Q: What does hybrid DFT (HSE06) give for tetragonal Ni₅Cu₄(0 0 1) (I4/mmm) (thickness t = 5.2 Å) (remark: doubtful: the cells may be in different spin or electronic states, so their differences needn't come from the stated change)?
A: The D(E) averaged from about 0.2 eV below to about 0.2 eV above EF is 0.251 states/eV per atom, the spin polarisation near the Fermi level is 22.86 % and the maximum site-projected spin moment is 0.988 Bohr magnetons.

Q: What does TASK give for rhombohedral CsPrS₂(11-20) (R-3m) (thickness t = 4.2 Å)?
A: The maximum site-projected spin moment is 1.893 Bohr magnetons.

Q: What does GAM give for tetragonal Ag₂Cu₃ (P4/nmm) (remark: doubtful: it includes the strain energy of another functional's geometry)?
A: The E_form is 0.09 eV atom⁻¹.

Q: What does DFT (LDA) give for a nanosheet of trigonal TeAsCl (P3m1) (2 monolayers) (remark: doubtful)?
A: The electron affinity is 3.75 eV.

Q: What does DFT-PBEsol give for tetragonal Ru₄Pt₃ (I4/mmm)?
A: The D(E) averaged from about 0.2 eV below to about 0.2 eV above EF is 0.838 states/eV per atom, the G_Hill is 168.6 GPa, the VRH-averaged elastic modulus E is 429.2 GPa, the C11 is 623.3 GPa, the C12 is 113.9 GPa and the C13 is 216.7 GPa.

Task: estimate the DFT (r2SCAN) result for the Cdᵢ⁰ defect in rhombohedral CdSnCl₆ (R-3) (32 atoms per supercell, pure elements as reference).
Answer: defect formation energy -0.55 eV

Task: estimate the N12 result for the Li_Na defect (site 1 of 2) in monoclinic Na₂MnSiO₄ (Pc) (1 in every 8 substituted) (remark: doubtful: it includes the strain energy of another functional's geometry).
Answer: energy of substitution -0.29 eV

Task: estimate the DFT-PBEsol result for tetragonal SrAuCuSi₂(1 0 0) (I-4m2) (thickness t = 6.4 Å).
Answer: surface formation energy 1.13 J m⁻²